| Compound | Space group | Case | Theory | Largest lasting moment of a d shell in the paramagnet [μB] | Largest instantaneous moment of a d shell [μB] |
|---|---|---|---|---|---|
| Cr3NbTi2N6 | P3m1, trigonal | neutral vacant nitrogen site (site 6 of 6), 48-site supercell | PBEsol+DMFT | 2.685 | 2.950 |